Calculations on thermal Ir ALD on Ir(111) using Ir(EtCp)(CO)2 followed by CH3CH2OH (doses: 10 Pa for 2 s then 100 Pa for 10 s, with 5 s purges) with a mean-field microkinetic model on r2SCAN+rVV10//rev-vdW-DF2 (worse than guessing on published processes) (remark: this model missed its lab check; the precursor already loosens a ligand as it lands; the model has no sink for the precursor's carbon, so any that stays limits growth; no growth of Ir, with solid C favoured; that may be false, as this functional puts deposition too far uphill) yield a net growth per cycle (GPC) of Ir at 200 °C of 0.00 atoms/nm².
With a mean-field microkinetic model on rev-vdW-DF2 (worse than guessing on published processes), we obtain for two-step thermal ALD of IrSi on the Si termination of IrSi(011) (axis convention b < a < c) with the (C5H5)Ir(CO)2 half-cycle followed by the SiH3N(CH3)2 half-cycle (doses: 10 Pa for 2 s then 100 Pa for 10 s, with 5 s purges) (remark: this model missed its lab check; growth from the precursor alone may be false; the precursor already loosens a ligand as it lands; the model has no sink for the precursor's carbon, so any that stays limits growth; no growth of IrSi, with solid SiC favoured; that may be false, as this functional puts deposition too far uphill) a net growth per cycle (GPC) of Ir at 100 °C of 0.00 atoms/nm² and a net growth per cycle (GPC) of Si at 100 °C of 0.00 atoms/nm².